{"compound": "CuZn3Te4", "space_group": "No. 215", "method": "HISS", "electronic DOS in a window of about ±0.4 eV centered on the Fermi energy [states/eV per atom]": 0.381}
{"compound": "Mg2Zn3Al", "space_group": "No. 166", "method": "HSE06", "electronic DOS in a window of about ±0.4 eV centered on the Fermi energy [states/eV per atom]": 0.286}
{"compound": "TiRe3S6Te2", "space_group": "No. 156", "method": "r2SCAN+D3(BJ)", "electronic DOS in a window of about ±0.4 eV centered on the Fermi energy [states/eV per atom]": 0.606, "spin polarisation of the electronic states near the Fermi level [%]": 13.33, "largest local magnetic moment (spin contribution) [Bohr magnetons]": 0.528}
{"compound": "Ga2Al4N3As3", "space_group": "Cm", "system": "+1.6% uniaxial strain along [100], other dimensions held", "method": "r2SCAN", "electronic DOS in a window of about ±0.4 eV centered on the Fermi energy [states/eV per atom]": 0.056}
{"compound": "Ba4SbAs", "space_group": "No. 63", "method": "WC", "electronic DOS in a window of about ±0.4 eV centered on the Fermi energy [states/eV per atom]": 0.576}
{"compound": "Au4Al", "space_group": "No. 87", "method": "LDA", "electronic DOS in a window of about ±0.4 eV centered on the Fermi energy [states/eV per atom]": 0.277}
{"compound": "TiZn", "space_group": "No. 51", "system": "constrained to the TiAl lattice", "method": "optB88-vdW", "electronic DOS in a window of about ±0.4 eV centered on the Fermi energy [states/eV per atom]": 1.056}
{"compound": "WTe3Se8", "space_group": "No. 166", "method": "r2SCAN+rVV10", "electronic DOS in a window of about ±0.4 eV centered on the Fermi energy [states/eV per atom]": 0.352}
{"compound": "VPt3", "space_group": "No. 69", "method": "HSE06", "electronic DOS in a window of about ±0.4 eV centered on the Fermi energy [states/eV per atom]": 0.597, "spin polarisation of the electronic states near the Fermi level [%]": 40.56, "largest local magnetic moment (spin contribution) [Bohr magnetons]": 1.915, "experiment": "VPt3 (phase not stated): ordered moment 1 μB (for V, 1.7 K, atomically ordered)"}
{"compound": "Pd6HfSn", "space_group": "Fm-3m", "method": "TM", "electronic DOS in a window of about ±0.4 eV centered on the Fermi energy [states/eV per atom]": 0.202}
{"compound": "Au3Sn6BiSb2", "space_group": "C2/m", "system": "+1.5% uniaxial strain along [001], other dimensions held", "method": "HISS", "electronic DOS in a window of about ±0.4 eV centered on the Fermi energy [states/eV per atom]": 0.380, "E(ε) − E(0) [meV atom⁻¹]": 1.689, "longitudinal stress in uniaxial tension (+) or compression (−) [GPa]": 1.262}
{"compound": "Cu2Au3Sn", "space_group": "No. 12", "method": "PBEsol", "electronic DOS in a window of about ±0.4 eV centered on the Fermi energy [states/eV per atom]": 0.317, "highest zone-center phonon frequency of the computed cell [cm-1]": 166.8, "energy of mixing ΔE_mix (reference states: Cu5Sn and Au5Sn, both in space group C2/m) [meV atom⁻¹]": -11.56}
{"compound": "Mg2Y2AgAu3", "space_group": "I4mm", "method": "PBEsol", "electronic DOS in a window of about ±0.4 eV centered on the Fermi energy [states/eV per atom]": 0.534, "arithmetic mean of the Voigt and Reuss shear moduli [GPa]": 32.30, "VRH Young's modulus [GPa]": 85.74, "highest zone-center phonon frequency of the computed cell [cm-1]": 233.6, "energy of mixing ΔE_mix (reference states: MgYAu2 and MgYAg2, both in space group P4/mmm) [meV atom⁻¹]": -6.610, "Poisson's ratio from the Hill-averaged bulk and shear moduli": 0.327}
{"compound": "WTa3Se4Te4", "space_group": "No. 156", "method": "HSE06", "electronic DOS in a window of about ±0.4 eV centered on the Fermi energy [states/eV per atom]": 0.484}
{"compound": "GaAl5N5Sb", "space_group": "No. 156", "method": "SCAN", "electronic DOS in a window of about ±0.4 eV centered on the Fermi energy [states/eV per atom]": 0.089}
{"compound": "Co4Ni4AsP3", "space_group": "No. 107", "system": "under an applied pressure of 2.5 GPa", "method": "HSE06", "electronic DOS in a window of about ±0.4 eV centered on the Fermi energy [states/eV per atom]": 0.190}